Calculated properties

v2-sregTM predicts that CrFe3Te4 [P-43m] (-2% biaxial strain in the (001) plane) (remark: doubtful: the cells may be in different spin or electronic states, so their differences needn't come from the stated change) has a net magnetic moment of 0.97 μB/atom.
LDA (VWN) gives Hf₄SnC₃ [P6₃/mmc] a density of states within about 0.4 eV of the Fermi level of 0.240 states/eV per atom.